Simulation summary

## amorphous In-Ga oxide (In:Ga = 3:1), O atom (bonded to 4 In; 2.91 Å from the defect) at interstitial H (charge +1; as a hydroxyl; nearest metals In at 2.4 Å, In at 2.4 Å, In at 2.8 Å, In at 2.9 Å and In at 2.9 Å)
LAK on r2SCAN geometries results
remark: such values missed their lab check; a learned potential made the glass
¹⁷O QCC (C_Q): -2.29 MHz

## amorphous InGaO_x (In/Ga = 2/1), O atom (bonded to 3 In and 1 Ga; 3.19 Å from the defect) at an O vacancy (charge +2; the missing O was bonded to 2 In and 1 Ga; nearest metals In at 2.0 Å, In at 2.1 Å, Ga at 2.4 Å, In at 2.9 Å and Ga at 3.4 Å)
DFT (r2SCAN) results
remark: such values missed their lab check; a learned potential made the glass; includes a lasting rearrangement of the glass
¹⁷O QCC (C_Q): -3.23 MHz
quadrupole asymmetry parameter η: 0.71

## amorphous In-Ga oxide (In:Ga = 1:5), O atom (bonded to 3 Ga; 2.69 Å from the defect) at an O vacancy with one H 3.0 Å away (charge -1; as H on metal; the missing O was bonded to 3 Ga; the metals nearest to the vacant site are Ga at 1.4 Å, Ga at 1.7 Å, Ga at 2.2 Å, Ga at 3.5 Å and Ga at 3.5 Å)
LAK on r2SCAN geometries results
remark: such values missed their lab check; a learned potential made the glass; metals trap two of the electrons, and in HSE06 such forms are almost never as stable as charge +1; includes a lasting rearrangement of the glass
¹⁷O QCC (C_Q): 3.63 MHz

## amorphous Ga-Zn oxide (Ga:Zn = 5:1), O atom (bonded to 3 Ga; 3.35 Å from the defect) at interstitial H (charge +1; as a hydroxyl; nearest metals Ga at 2.4 Å, Ga at 2.4 Å, Ga at 2.4 Å, Ga at 2.5 Å and Ga at 2.9 Å)
HSE06 on r2SCAN geometries results
remark: such values missed their lab check; a learned potential made the glass
¹⁷O QCC (C_Q): 5.57 MHz

## amorphous GaZnO_x (Ga/Zn = 1/5), O atom (bonded to 3 Zn; 2.82 Å from the defect) at an O vacancy holding one H (charge +1; as H on metal; the missing O was bonded to 1 Ga and 3 Zn; nearest metals Ga at 1.8 Å, Zn at 2.0 Å, Zn at 2.5 Å, Zn at 2.7 Å and Ga at 3.2 Å)
HSE06 on r2SCAN geometries results
remark: such values missed their lab check; a learned potential made the glass
¹⁷O QCC (C_Q): 3.76 MHz

## amorphous InGaZnO_x (In/Ga/Zn molar ratio 2/3/1), O atom (bonded to 3 Ga at 1.88 to 1.89 Å), quenched, defect-free, sample ID 3
LAK on r2SCAN geometries results
remark: such values missed their lab check; a learned potential made the glass
¹⁷O QCC (C_Q): 5.26 MHz

## amorphous InGaZnO_x (In/Ga/Zn molar ratio 2/1/3), O atom (bonded to 2 In and 2 Zn at 1.97 to 2.28 Å), quenched, defect-free, sample ID 6
r2SCAN with semicore states results
remark: such values missed their lab check; a learned potential made the glass
¹⁷O QCC (C_Q): 2.53 MHz

## amorphous InGaZnO_x (In/Ga/Zn molar ratio 1/4/1), O atom (bonded to 1 In, 1 Ga and 1 Zn; 2.95 Å from the defect) at interstitial H (charge -1; as H on metal; nearest metals In at 1.9 Å, In at 2.1 Å, Ga at 2.8 Å, In at 3.0 Å and Ga at 3.0 Å)
LAK on r2SCAN geometries results
remark: such values missed their lab check; a learned potential made the glass; usually not the lowest form at this charge
¹⁷O QCC (C_Q): 5.22 MHz

## amorphous GaZnO_x (Ga/Zn = 1/1), O atom (bonded to 2 Ga and 1 Zn at 1.84 to 1.91 Å), quenched, defect-free, sample ID 5
r2SCAN with semicore states results
remark: such values missed their lab check; a learned potential made the glass
¹⁷O QCC (C_Q): 5.99 MHz

## amorphous InGaZnO_x (In/Ga/Zn molar ratio 4/1/1), O atom (bonded to 2 In and 1 Ga; 3.36 Å from the defect) at interstitial H (charge +1; as a hydroxyl; nearest metals Zn at 2.4 Å, Ga at 2.5 Å, In at 2.6 Å, In at 2.8 Å and In at 2.9 Å)
DFT (r2SCAN) results
remark: such values missed their lab check; a learned potential made the glass
¹⁷O QCC (C_Q): 5.73 MHz
quadrupole asymmetry parameter η: 0.15

## low-density non-crystalline InGaZnO4 (mass density 5.24 g/cm³), O atom (bonded to 1 In, 1 Ga and 1 Zn; to 2 In, 1 Ga and 1 Zn without the defect; 2.91 Å from the defect) at interstitial H (charge +1; as a hydroxyl; nearest metals Ga at 2.4 Å, In at 2.6 Å, Zn at 2.7 Å, Ga at 2.9 Å and Zn at 3.4 Å)
HSE06 on r2SCAN geometries results
remark: such values missed their lab check; a learned potential made the glass
¹⁷O QCC (C_Q): 4.35 MHz

## amorphous InGaZnO_x (In/Ga/Zn molar ratio 1/3/6), O atom (bonded to 2 In and 1 Zn; to 2 In and 2 Zn without the defect; 3.93 Å from the defect) at an O vacancy holding one H (charge -1; as H on metal; the missing O was bonded to 1 In, 1 Ga and 2 Zn; nearest metals Zn at 1.6 Å, Zn at 1.8 Å, Ga at 2.2 Å, In at 2.3 Å and Zn at 2.6 Å)
LAK on r2SCAN geometries results
remark: such values missed their lab check; a learned potential made the glass; it may ionize in a larger cell; metals trap two of the electrons, and in HSE06 such forms are almost never as stable as charge +1
¹⁷O QCC (C_Q): 4.08 MHz

## amorphous InZnO_x (In/Zn = 1/1), O atom (bonded to 4 In; 3.29 Å from the defect) at an O vacancy with one H 2.0 Å away (charge -1; as H on metal; the missing O was bonded to 3 In and 1 Zn; the metals nearest to the vacant site are Zn at 1.5 Å, In at 2.0 Å, In at 2.3 Å, In at 2.8 Å and In at 3.0 Å)
HSE06 on r2SCAN geometries results
remark: such values missed their lab check; a learned potential made the glass; it may ionize in a larger cell; metals trap two of the electrons, and in HSE06 such forms are almost never as stable as charge +1
¹⁷O QCC (C_Q): -3.65 MHz

## amorphous In-Ga-Zn oxide (In:Ga:Zn = 2:1:2), O atom (bonded to 2 In and 2 Zn at 1.90 to 2.19 Å), defect-free, quenched sample 7
r2SCAN with semicore states results
remark: such values missed their lab check; a learned potential made the glass
¹⁷O QCC (C_Q): 4.25 MHz

## amorphous InZnO_x (In/Zn = 1/2), O atom (bonded to 1 In and 3 Zn; 3.59 Å from the defect) at an O vacancy (charge +2; the missing O was bonded to 1 In and 3 Zn; nearest metals Zn at 1.8 Å, In at 2.5 Å, Zn at 2.5 Å, Zn at 2.6 Å and In at 3.3 Å)
HSE06 on r2SCAN geometries results
remark: such values missed their lab check; a learned potential made the glass; includes a lasting rearrangement of the glass
¹⁷O QCC (C_Q): 1.84 MHz

## amorphous InZnO_x (In/Zn = 5/1), O atom (bonded to 2 In and 2 Zn; to 1 In and 2 Zn without the defect; 3.92 Å from the defect) at an O vacancy (charge +2; the missing O was bonded to 4 In; nearest metals In at 1.8 Å, In at 2.4 Å, In at 2.9 Å, In at 3.0 Å and Zn at 3.2 Å)
DFT (r2SCAN) results
remark: such values missed their lab check; a learned potential made the glass
¹⁷O QCC (C_Q): -2.01 MHz
quadrupole asymmetry parameter η: 0.69